DFT results

[r2SCAN+rVV10] hydroxylated α-cristobalite SiO2(101) (single silanols, 4.9 OH/nm²), band of the C-H stretch of CH bonded to two C and Hf (10 modes per cell) at the reacting site after the step O-H* + HfCp2Cl2 → O-Hf(C5H5)2Cl* + HCl, 1.6 nm² supercell (remark: not checked against measurements; the product may have lower forms): out-of-plane IR intensity per cell = 14 km/mol